| Crystal | Space group | Theory | Hole mass (harmonic mean over directions) [m_e] |
|---|---|---|---|
| Sn₂Ge₂SeTe₃ | Cm | revPBE | 0.433 |